{"formula": "BeCd3Se2Te2", "sg": "P3m1", "xc": "SevenNet-0 (machine-learned potential)", "wavenumber of the lowest-lying optical phonon at the Brillouin zone centre (negative if imaginary) [cm^-1]": 21.82}
{"formula": "PtNiCu2", "sg": "C2/m", "case": "at 3 GPa", "xc": "PET-OMat-S (machine-learned potential)", "wavenumber of the lowest-lying optical phonon at the Brillouin zone centre (negative if imaginary) [cm^-1]": 108.8}
{"formula": "Ba3HfZr2O9", "sg": "P4/mmm", "xc": "MACE-MPA-0 (machine-learned potential)", "wavenumber of the lowest-lying optical phonon at the Brillouin zone centre (negative if imaginary) [cm^-1]": 65.02}
{"formula": "InGa3TeSe3", "sg": "P3m1", "xc": "r2SCAN+D3(BJ)-ATM", "wavenumber of the lowest-lying optical phonon at the Brillouin zone centre (negative if imaginary) [cm^-1]": 16.51}
{"formula": "RuPt", "sg": "P4/mmm", "xc": "r2SCAN+rVV10", "wavenumber of the lowest-lying optical phonon at the Brillouin zone centre (negative if imaginary) [cm^-1]": 160.5}
{"formula": "Ni3Ag2CuSn2", "sg": "Pm", "xc": "MACE-MPA-0 (machine-learned potential)", "wavenumber of the lowest-lying optical phonon at the Brillouin zone centre (negative if imaginary) [cm^-1]": 51.86}
{"formula": "alpha-Zr", "xc": "PET-MAD-S 1.6 (machine-learned potential)", "wavenumber of the lowest-lying optical phonon at the Brillouin zone centre (negative if imaginary) [cm^-1]": 88.20}
{"formula": "WO3", "sg": "Pm-3m", "case": "-0.5% uniaxial strain along [110]", "xc": "PBEsol", "remark": "doubtful", "wavenumber of the lowest-lying optical phonon at the Brillouin zone centre (negative if imaginary) [cm^-1]": -297.5}